Within r2SCAN, bismuth on the niobium site in N3 Nb4 in I4/mmm (the lowest of the inequivalent sites, rich limits set by the pure elements or spontaneous vacancies, ignoring other compounds) (remark: not checked against measurements) is found to have a dissolution energy of Bi from bulk Bi (Nb-rich) of 5.89 eV and a dissolution energy of Bi from bulk Bi (N-rich) of 4.26 eV. a 6-layer stack of BN in Ab Ca Ab Ca Ab Bc stacking (sites lettered from the bottom, anions in capitals) was studied in r2SCAN+rVV10, where its separation of the closest atomic planes of layers 1 and 2 (numbered bottom to top) equals 3.274 Å, its separation of the closest atomic planes of layers 2 and 3 (numbered bottom to top) equals 3.260 Å, its separation of the closest atomic planes of layers 3 and 4 (numbered bottom to top) equals 3.258 Å, its separation of the closest atomic planes of layers 4 and 5 (numbered bottom to top) equals 3.261 Å and its separation of the closest atomic planes of layers 5 and 6 (numbered bottom to top) equals 3.277 Å.